1. dissociation of adsorbed H₂O into adsorbed OH and H on Cl-precovered Mo(110) (8.9 Cl atoms per nm²), 1.12 nm² cell: harmonic transition-state theory on RPBE//rev-vdW-DF2 (remark: the barrier may be too high, as the path starts above the reactants' lowest state; the layer rearranges into a higher form than its reference, and a lower one may exist) log10(kf/s⁻¹) at 200 °C -6.1, log10(kf/s⁻¹) at 300 °C -3.4, log10(kf/s⁻¹) at 400 °C -1.4, log10 of the reactive sticking coefficient at 300 °C, neglecting site blocking by the layer -17.6
2. Si₂H₆* → SiH₃SiH₂* + H* on Ir(111) with 2.5 nm⁻² of preadsorbed N,N'-dimethylacetamidinate, 1.61 nm² cell, Me-amd: N,N'-dimethylacetamidinate: optB88-vdW//rev-vdW-DF2 (remark: the same calculation in rev-vdW-DF2 missed its lab check on clean surfaces' barriers; it may split as it lands; the saddle is mainly another motion than the bond's breaking; further bonds break past the saddle) forward barrier Ea,fwd, referenced to the adsorbed reactant 0.34 eV
3. rutile SnO₂ [P4₂/mnm], Os replacing Sn, charge +3, spin 1/2, about D2h symmetry, nucleus: Sn with 6 O at 2.05 to 2.12 Å, 5.87 Å from the atom with the most spin, mean of 4 alike: DFT-HSE06 (remark: the isotropic part lacks core polarization) smallest-magnitude ¹¹⁹Sn A-tensor principal component -13.0 MHz, A(¹¹⁹Sn) principal value (middle in magnitude) -13.1 MHz, tin-119 hyperfine tensor eigenvalue with the largest absolute value -16.4 MHz
4. otherwise hydrogen-terminated Si(110) surface, band of the Ge-Cl stretch of Cl bonded to Ge (one mode per cell) at the reacting site after the step SiH2Cl2(g) → SiH2Cl* + Cl* (at two bonded surface atoms (bare Ge and bare Ge)), 1.3 nm² cell: DFT-PBEsol (remark: the product may have lower forms) mean bond length ⟨r⟩ of the stretching bonds 2.207 Å
5. an O vacancy near the interface of amorphous Al2O3 on amorphous SiO2, 0.9 Å into the amorphous SiO2 from interface 1, total charge 0, reaction: Si-Si + H2O → Si-OH + H-Si: r2SCAN+rVV10 (remark: one path at one site in one model; an end point may not be fully relaxed; more than one step, with one saddle converged; not checked against measurements) ΔE‡ (forward) 1.94 eV
6. AlN(10-10) fully covered with Al–NH₂ and N–H groups (one adsorbate per top-layer Al or N), band of the symmetric N-H stretch of hydrogen-bonded NH2 bonded to Al (2 modes per cell) at the reacting site after the step N-H* + N-Hf(NH2)3* → (N)2Hf(NH2)2* + NH3 (earlier: HfCl4 binds at N-H and loses Cl as HCl, then NH3 replaces the grafted group's Cl with NH2, releasing HCl (three times)), 0.9 nm² cell: r2SCAN+rVV10 (remark: the product may have lower forms) harmonic vibrational frequency (intensity-weighted average) 3442 cm⁻¹, harmonic wavenumber after deuteration (H → D) 2493 cm⁻¹
7. a-InZnO (In:Zn = 1:3), Zn atom (bonded to 5 O; to 4 O without the defect; 2.28 Å from the defect) at an O vacancy (charge +2; the missing O was bonded to 3 In and 1 Zn; nearest metals In at 2.0 Å, Zn at 2.3 Å, In at 2.4 Å, In at 2.7 Å and In at 3.5 Å): DFT-r2SCAN (remark: such values missed their lab check; a learned potential made the glass; includes a lasting rearrangement of the glass) ⁶⁷Zn quadrupole coupling constant (C_Q) 10.5 MHz, quadrupolar asymmetry parameter ηQ 0.69
8. quartz (SiO₂) [P3₂21], P-B pair (P_Si–B_Si), net spin 1 μB at charge +1 and 0 μB at charge 0, in a metastable form at charge 0: HISS (remark: such values missed their lab check) PL FWHM (0 K, electron capture, initial charge +1) 0.84 eV
9. trigonal LiNbO₃, Au replacing Nb: DFT-r2SCAN (remark: this charge state isn't settled) shortest Au–O bond length, q = +1 1.97 Å, gold displacement from the lattice site in the +1 charge state 0.16 Å
10. a 6-atom Fe cluster on hydroxylated monoclinic HfO2(-111), with 2.3 terminal OH and 2.3 bridging OH per nm², unreacted with the surface: HSE06+D3(BJ)//r2SCAN+rVV10 (remark: the same calculation in r2SCAN+rVV10 missed its lab check; rests on an intact structure that is metastable against reacting with the surface; the program warned about an electronic state; the flat form isn't level) energy difference between heaped or upright and flat-lying structures (former minus latter) -0.97 eV
11. amorphous Ga-Zn oxide (Ga:Zn = 1:2), O atom (bonded to 4 Zn at 1.95 to 2.01 Å), defect-free, quenched sample 5: r2SCAN with semicore states (remark: such values missed their lab check; a learned potential made the glass) ¹⁷O NMR quadrupolar coupling parameter C_Q 1.89 MHz
12. a-InZnO (In:Zn = 2:1), O atom (bonded to 1 In and 3 Zn at 1.93 to 2.14 Å), defect-free, quenched sample 8: r2SCAN with semicore states (remark: such values missed their lab check; a learned potential made the glass) ¹⁷O NMR quadrupolar coupling parameter C_Q 2.18 MHz